DFT (r2SCAN) gives a NaCl-type SnAs(100) slab a surface energy γ of 0.4 J/m². PET-MAD, in a cluster expansion on structures that the potential relaxed and DFT didn't predicts that Sc4ZrP5 (space group P63/mmc) (pair: Sc Zr) (remark: or higher) has a T for full site disorder (MLIP-based CE) of 4000 K. DFT (r2SCAN) gives Tl2Sb2O(PO4)2 (space group P21212, orthorhombic) a net magnetization of 0.0 Bohr magnetons per atom. phonons at Γ and the response to a field (r2SCAN) gives AgHg2AlTe4 (space group I-4, tetragonal) (temperature: 300, bands: hse06, carriers: electrons, doping: 19) a static dielectric constant used in AMSET of 17.1 and an effective energy of the polar optical phonons of 11 meV. Boltzmann equation in r2SCAN+U predicts that NiO2 (space group Fd-3m) (temperature: 300) has a κ_l,avg at room temperature from r²SCAN+U of 96.0 W m-1 K-1, a smallest principal value of the lattice thermal conductivity tensor at room temperature from the Boltzmann transport equation with r²SCAN+U of 96.00 W m-1 K-1, a κ_lat anisotropy ratio (max/min) at room temperature from BTE calculations using r2SCAN with a Hubbard U correction of 1.00, a mean relative phonon linewidth at room temperature (BTE, r2SCAN+U) of 0.16 % and a coherence fraction κ_C/κ_L at room temperature (r2SCAN+U, BTE) of 0.61 %. r2SCANh predicts that MgMo2O4 (space group Fd-3m, cubic) has a max. atomic moment of 1.58 μB and a magnetisation μ_0M of 0.00 T. r2SCAN with the gap of HSE06, with independent particles gives BiCl3 (space group R-3c, rhombohedral) a max. principal RI (λ = 450 nm) of 2.44. r2SCANh, of the electrons alone, at long wavelengths predicts that BaTa6O16 (space group Amm2, orthorhombic) has a refractive index anisotropy (Δn) of 0.248 and a refractive index n of 2.178. DFT (r2SCAN) gives an Ir2GeSiP2(010) slab (space group Pm, monoclinic) a surface energy γ of 1.7 J/m². G0W0 from r2SCAN gives Ta2WTc (space group Fm-3m) a τ_e at 2 eV (G₀W₀) of 19.4 fs, an inelastic mean free path (IMFP) of 2 eV electrons from G₀W₀ of 8.2 nm, an inelastic mean free path (IMFP) of 5 eV electrons from G₀W₀ of 1.3 nm, a quasihole lifetime at 2 eV from one-shot GW of 7.6 fs and a G0W0 hole inelastic mean free path at 2 eV of 3.1 nm. DFT (PBEsol) predicts that an Al3Si2(001) slab (space group Pmma, orthorhombic) has a surface energy γ of 1.1 J/m². DFT (r2SCAN) predicts that NdNiGe2 (space group Cmcm, orthorhombic) has a modulus of rigidity (G) of 54 GPa and a Young modulus of 139 GPa.